First-principles data

One Xe atom in OSG network (SiCOH) of composition Si<sub>32</sub>C<sub>16</sub>O<sub>48</sub>H<sub>32</sub> whose bridging units are 25% CH<sub>2</sub> (transition-state geometry, one cell's bottleneck, ring composition 10 Si, 3 C, 7 O, center 1.27 Å from the nearest unperturbed host atom, shortest guest–host distance 2.57 Å (Xe–H)) was studied in r2SCAN+rVV10 (remark: the glass is a bond-switching model), where its QTAIM charge of Xe equals 0.04 e, its maximum displacement d<sub>max</sub> of any glass atom equals 1.98 Å and its glass deformation energy E<sub>def</sub> equals 1.44 eV.
One Xe atom in a-SiCN:H with 21 at.% H (modeled as Si<sub>46</sub>N<sub>32</sub>C<sub>26</sub>H<sub>28</sub>) (transition-state geometry, one cell's bottleneck, ring composition 9 Si, 4 C, 5 N, center 1.3 Å from the nearest unperturbed host atom, shortest guest–host distance 2.36 Å (Xe–H)) was studied in r2SCAN+rVV10 (remark: the glass is a bond-switching model), where its QTAIM charge of Xe equals 0.05 e, its maximum displacement d<sub>max</sub> of any glass atom equals 1.65 Å and its glass deformation energy E<sub>def</sub> equals 2.66 eV.
One Xe atom in Si<sub>27</sub>C<sub>18</sub>O<sub>45</sub>H<sub>54</sub> model of organosilicate glass (SiCOH) with a methyl-to-silicon ratio of 2:3 (transition state at a single cell's bottleneck: centre to nearest atom of the empty glass 2.39 Å, shortest guest–glass separation Xe···H 2.91 Å) was studied in r2SCAN+rVV10 (remark: the glass is a bond-switching model), where its QTAIM charge of Xe equals 0.04 e, its maximum displacement d<sub>max</sub> of any glass atom equals 1.37 Å and its glass deformation energy E<sub>def</sub> equals 0.39 eV.
Within r2SCAN+rVV10, one Xe atom in amorphous phosphosilicate with a 1:8 phosphorus-to-silicon atom ratio (represented by Si<sub>32</sub>P<sub>4</sub>O<sub>74</sub>) (transition state at a single cell's bottleneck: centre to nearest atom of the empty glass 2.83 Å, shortest guest–glass separation Xe···O 3.06 Å) (remark: the glass is a bond-switching model; bonds of the glass change; the gas only turns or shifts at the saddle; counted from a lower form of the glass) is found to have a QTAIM charge of Xe of 0.06 e, a maximum displacement d<sub>max</sub> of any glass atom of 1.53 Å and a glass deformation energy E<sub>def</sub> of 1.43 eV.
Within r2SCAN+rVV10, one Xe atom in amorphous SiO2 with one OH group to six Si (modelled as Si36O75H6) (at one cell's lowest site, centred 3.49 Å from the nearest atom of the undisturbed glass, closest contact Xe to O 3.56 Å, at rest) (remark: the glass is a bond-switching model) is found to have a QTAIM charge of Xe of 0.03 e, a maximum displacement d<sub>max</sub> of any glass atom of 0.07 Å and a glass deformation energy E<sub>def</sub> of 0.00 eV.
One Xe atom in densified a-SiO<sub>2</sub> (most stable site in a single supercell, center 2.95 Å from the nearest unperturbed host atom, shortest guest–host distance d(Xe–O) = 3.15 Å, static) was studied in r2SCAN+rVV10 (remark: the glass is a bond-switching model), where its QTAIM charge of Xe equals 0.05 e, its maximum displacement d<sub>max</sub> of any glass atom equals 0.21 Å and its glass deformation energy E<sub>def</sub> equals 0.08 eV.
One Xe atom in fluorinated silicate glass (SiOF) containing 7 at.% F (Si<sub>36</sub>F<sub>8</sub>O<sub>68</sub> cell) (at the TS, bottleneck of one cell, ring = 7 Si + 7 O, d(bottleneck center–nearest atom) = 2.47 Å in the unperturbed host, guest–host d<sub>min</sub> = 2.94 Å for Xe···O) was studied in r2SCAN+rVV10 (remark: the glass is a bond-switching model), where its QTAIM charge of Xe equals 0.05 e, its maximum displacement d<sub>max</sub> of any glass atom equals 0.50 Å and its glass deformation energy E<sub>def</sub> equals 0.49 eV.
Within r2SCAN+rVV10, one Xe atom in amorphous sp²-bonded BN (at one cell's lowest site, centred 3.09 Å from the nearest atom of the undisturbed glass, closest contact Xe to B 3.20 Å, at rest) (remark: the glass is a bond-switching model) is found to have a QTAIM charge of Xe of 0.03 e, a maximum displacement d<sub>max</sub> of any glass atom of 0.14 Å and a glass deformation energy E<sub>def</sub> of 0.09 eV.